[r2SCAN meta-GGA] RuSn [P213]: volume per atom = 17.1 A^3/atom
[r2SCAN meta-GGA] InHf6N3 [P21/m]: theoretical bandgap energy = 0.00 eV
[r2SCAN+rVV10] Tb4InSe3 [I4/mmm]: K0 = 76 GPa
[DFT (PBEsol)] HoMgNi [P-62m]: shear modulus G = 21 GPa, Young's modulus of elasticity = 57 GPa
[r2SCAN meta-GGA] DyBi2O4Cl [P4/mmm] (remark: 4f moments left out): total magnetic moment per atom = 0.00 μB per atom
[r2SCAN meta-GGA] dizirconium silicide (Zr2Si) [I4/mcm], (3 2 1) face: specific surface energy = 2.22 J m-2
[r2SCAN meta-GGA] Co7Pt [Fm-3m], dilute-limit Nb incorporation: ΔH_sol(Nb) = 0.06 eV, dissolution energy of niobium at saturation = 1.55 eV, volume change per Nb solute atom = 5.9 Å^3
[r2SCAN meta-GGA] YTi4N5 [I4/m]: volume per atom = 10.5 A^3/atom
[r2SCAN meta-GGA] zircon-type gadolinium vanadate: crystal density = 5.48 g/cm³, E_hull (compound itself excluded from the hull) = -211 meV per atom, E_coh = 6.59 eV/atom [experimental value: density = 5.47 g/cm³ (single crystal)]
[r2SCAN+rVV10] Al2BiAs [I-42d]: crystal density = 5.23 g/cm³, E_hull (compound itself excluded from the hull) = 44 meV per atom, E_coh = 3.53 eV/atom
[DD-r2SCANH with spin-orbit coupling] K2MgTe2 [Ibam]: theoretical bandgap energy = 4.16 eV
[HSE06+D3] Cd3BeTe4 [P-43m]: enthalpy of formation = -0.43 eV/atom